Computed values

compound; symmetry; system; theory; result
CuNbMoO6; P21; (001) surface, on: cation; r2SCAN; "E_ads (CO, metal/metalloid ion site) -0.92 eV; E_ads (H₂O, metal/metalloid ion site) -0.60 eV; CO adsorption energy minus H₂O adsorption energy on a metal/metalloid cation -0.32 eV"
Sr₂CeOsO₆; P2₁/c, no. 14; (010)-oriented surface, on: cation; r2SCAN; E_ads (CO, metal/metalloid ion site) -2.95 eV
Na₂Mo₄O₁₃; P1̄, no. 2; (010)-oriented surface, on: cation; r2SCAN; "E_ads (CO, metal/metalloid ion site) -0.23 eV; E_ads (H₂O, metal/metalloid ion site) -0.79 eV; CO adsorption energy minus H₂O adsorption energy on a metal/metalloid cation 0.55 eV"
KLi8CuCo5Si5O20; Cc; (010) surface; r2SCAN+U; E_ads (CO, metal/metalloid ion site) -2.30 eV
BaCu₂VO₅; P2₁2₁2₁, no. 19; (210)-oriented surface, on: cation; r2SCAN; "E_ads (CO, metal/metalloid ion site) -1.45 eV; E_ads (H₂O, metal/metalloid ion site) -0.70 eV; CO adsorption energy minus H₂O adsorption energy on a metal/metalloid cation -0.75 eV"
HfTiO4; P21212; (012) surface; r2SCAN; E_ads (CO, metal/metalloid ion site) -0.63 eV
Ba₈Pd₈O₂₃; P1̄, no. 2; (001)-oriented surface, on: cation; r2SCAN; "E_ads (CO, metal/metalloid ion site) -1.25 eV; E_ads (H₂O, metal/metalloid ion site) -1.07 eV; CO adsorption energy minus H₂O adsorption energy on a metal/metalloid cation -0.18 eV"
Cu₂MgMn₂O₆; C2/m, no. 12; (001)-oriented surface, on: cation; r2SCAN+U; "E_ads (CO, metal/metalloid ion site) -1.94 eV; E_ads (H₂O, metal/metalloid ion site) -1.17 eV; CO adsorption energy minus H₂O adsorption energy on a metal/metalloid cation -0.76 eV"
BaCu₂O₂; I4₁/amd, no. 141; (100)-oriented surface, on: cation; r2SCAN; "E_ads (CO, metal/metalloid ion site) -1.30 eV; E_ads (H₂O, metal/metalloid ion site) -1.28 eV; CO adsorption energy minus H₂O adsorption energy on a metal/metalloid cation -0.01 eV"
Li₂NiCoO₄; P1̄, no. 2; (112)-oriented surface, on: cation; r2SCAN+U; "E_ads (CO, metal/metalloid ion site) -0.26 eV; E_ads (H₂O, metal/metalloid ion site) -0.78 eV; CO adsorption energy minus H₂O adsorption energy on a metal/metalloid cation 0.51 eV"
Mn₃₅Sb₂O₄₀; P1̄, no. 2; (001)-oriented surface, on: cation; r2SCAN+U; E_ads (CO, metal/metalloid ion site) -0.32 eV
Ca3V17O20; R-3m; (01-15) surface; r2SCAN+U; E_ads (CO, metal/metalloid ion site) -1.28 eV
ScIrMo2O8; C2/m; (20-1) surface, on: cation; r2SCAN+U; "E_ads (CO, metal/metalloid ion site) -2.67 eV; E_ads (H₂O, metal/metalloid ion site) -1.39 eV; CO adsorption energy minus H₂O adsorption energy on a metal/metalloid cation -1.27 eV"